La3Cu4P4 [#71], neutral C at an interstitial site (C_i), 33-site supercell, all Δμ = 0 relative to the elemental phases by SevenNet-0 (machine-learned potential) -> formation energy E_f 2.7 eV
Y3Sc4AlN8 [P2], neutral N vacancy (next to 1 Al, 2 Sc and 3 Y), 32-atom cell, from the pure elements by hybrid DFT (HSE06) (remark: doubtful: it includes the strain energy of another functional's geometry) -> formation energy E_f 3.5 eV
Hf2SnSb3 [#115], neutral Sb vacancy (VSb) (8-fold site), 24-site supercell, all Δμ = 0 relative to the elemental phases by hybrid DFT (HSE06) (remark: doubtful: it includes the strain energy of another functional's geometry) -> formation energy E_f 0.8 eV
Sc4RuAg3 [#123], neutral Sc vacancy (VSc) (13-fold site), 32-site supercell, all Δμ = 0 relative to the elemental phases by SevenNet-0 (machine-learned potential) -> formation energy E_f 2.2 eV
Hf4MoC3N2 [#166], neutral Hf vacancy (VHf) (site 1 of 2), 30-site supercell, all Δμ = 0 relative to the elemental phases by r2SCAN+D3(BJ)-ATM+SOC (remark: doubtful: it includes the strain energy of another functional's geometry) -> formation energy E_f 5.3 eV
In2Ga3AlSb6 [Pm], neutral Al-on-Ga antisite (site 3 of 3), 24-atom cell, from the pure elements by r2SCAN+SOC (remark: doubtful: it includes the strain energy of another functional's geometry) -> formation energy E_f -0.1 eV
TaVW4 [P4/mmm], neutral W vacancy (next to 4 Ta, 1 V and 9 W), 24-atom cell, from the pure elements by hybrid DFT (HSE06) (remark: doubtful: it includes the strain energy of another functional's geometry) -> formation energy E_f 4.3 eV
Sc5ZrP6 [#12], neutral antisite Sc on the P sublattice (ScP) (site 2 of 2), 36-site supercell, all Δμ = 0 relative to the elemental phases by PET-OMat-S (machine-learned potential) -> formation energy E_f 5.0 eV
LaHfP2 [#166], neutral P vacancy (VP), 28-site supercell, all Δμ = 0 relative to the elemental phases by MS-PBEl (remark: doubtful: it includes the strain energy of another functional's geometry) -> formation energy E_f 3.3 eV
HfZr3P4 [#156], neutral P self-interstitial (P_i), 32-site supercell, all Δμ = 0 relative to the elemental phases by DFT (r2SCAN) -> formation energy E_f 3.3 eV
V6Al2C [#71], neutral Al vacancy (Vac_Al), 36-site supercell, all Δμ = 0 relative to the elemental phases by SevenNet-l3i5 (machine-learned potential) (remark: doubtful: it relaxed to a cell whose proportions differ from the given one's by over 8%) -> formation energy E_f 3.1 eV
Ti2MoAl [#123], neutral antisite Al on the Ti sublattice (AlTi), 32-site supercell, all Δμ = 0 relative to the elemental phases by r2SCAN+SOC -> formation energy E_f 0.4 eV
Ti5Ru8Al3 [#10], neutral Ti vacancy (VTi) (next to 1 Al, 8 Ru and 5 Ti), 32-site supercell, all Δμ = 0 relative to the elemental phases by PET-OMAD-S (machine-learned potential) -> formation energy E_f 4.8 eV
Mg4Au2In [#166], neutral Mg vacancy (VMg) (10-fold site), 28-site supercell, all Δμ = 0 relative to the elemental phases by revTPSS (remark: doubtful: it includes the strain energy of another functional's geometry) -> formation energy E_f 0.7 eV
RbAgBr3 [#87], neutral O at an interstitial site (O_i), 30-site supercell, all Δμ = 0 relative to the elemental phases by DFT (r2SCAN) -> formation energy E_f 0.9 eV
Mg6Ga5N [#167], neutral Mg self-interstitial (Mg_i), 24-site supercell, all Δμ = 0 relative to the elemental phases by DFT (r2SCAN) -> formation energy E_f 1.4 eV
RaThN2 [#194], neutral Ar at an interstitial site (Ar_i), 32-site supercell, all Δμ = 0 relative to the elemental phases by r2SCAN+D3(BJ)-ATM -> formation energy E_f 5.9 eV
YRuGa5 [#123], neutral He at an interstitial site (He_i), 28-site supercell, all Δμ = 0 relative to the elemental phases by hybrid DFT (HSE06) (remark: doubtful: it includes the strain energy of another functional's geometry) -> formation energy E_f 1.1 eV
Sc3CuZn3Si2 [#157], neutral antisite Zn on the Si sublattice (ZnSi), 27-site supercell, all Δμ = 0 relative to the elemental phases by MACE-MPA-0 (machine-learned potential) -> formation energy E_f 1.0 eV
K3NiO2 [#136], neutral K vacancy (VK) (12-fold site), 24-site supercell, all Δμ = 0 relative to the elemental phases by DFT (PBEsol) -> formation energy E_f 0.3 eV
La2Ta2O5Se2 [#139], neutral Se vacancy (VSe), 33-site supercell, all Δμ = 0 relative to the elemental phases by DFT (r2SCAN) -> formation energy E_f 3.9 eV
Zr3Nb2Sn3 [#193], neutral Sn self-interstitial (Sn_i), 32-site supercell, all Δμ = 0 relative to the elemental phases by TM (remark: doubtful: it includes the strain energy of another functional's geometry) -> formation energy E_f -0.3 eV
Pd3Ni3GeSi5 [#99], neutral O at an interstitial site (O_i), 48-site supercell, all Δμ = 0 relative to the elemental phases by r2SCAN+rVV10 -> formation energy E_f 0.4 eV
P [#38], neutral Cu at an interstitial site (Cu_i), 24-site supercell, all Δμ = 0 relative to the elemental phases by MACE-MPA-0+D3(BJ) (machine-learned potential) -> formation energy E_f -0.4 eV
CuMn4GaSe8 [I-4m2], neutral N interstitial, 28-atom cell, from the pure elements by DFT (r2SCAN) -> formation energy E_f 2.7 eV
KAsS3 [#4], neutral As vacancy (VAs), 30-site supercell, all Δμ = 0 relative to the elemental phases by r2SCAN+D3(BJ)-ATM -> formation energy E_f 1.9 eV
SnGe6 [#166], neutral H at an interstitial site (H_i), 42-atom simulation cell, Ge-rich chemical potentials by DFT (r2SCAN) -> formation energy E_f 1.4 eV
La2CuZnSi2 [#187], neutral antisite Si on the Cu sublattice (SiCu), 24-site supercell, all Δμ = 0 relative to the elemental phases by MACE-MPA-0 (machine-learned potential) -> formation energy E_f -0.6 eV
Ga2B4As3Sb3 [#156], neutral Sb vacancy (VSb) (site 3 of 3), 36-site supercell, all Δμ = 0 relative to the elemental phases by DFT (r2SCAN) (remark: doubtful) -> formation energy E_f 2.4 eV
RhAuCu14 [#38], neutral Cu vacancy (VCu) (site 7 of 7), 48-site supercell, all Δμ = 0 relative to the elemental phases by r2SCAN+SOC (remark: doubtful: it includes the strain energy of another functional's geometry) -> formation energy E_f 1.1 eV
Cd3ZnSe2Te2 [Pmm2], neutral Cd-on-Zn antisite, 32-atom cell, from the pure elements by BLYP+D3 (remark: doubtful: it includes the strain energy of another functional's geometry) -> formation energy E_f 0.0 eV
TaNbMo4P6 [#187], neutral antisite Mo on the Nb sublattice (MoNb), 48-site supercell, all Δμ = 0 relative to the elemental phases by r2SCAN+SOC (remark: doubtful: it includes the strain energy of another functional's geometry) -> formation energy E_f 0.7 eV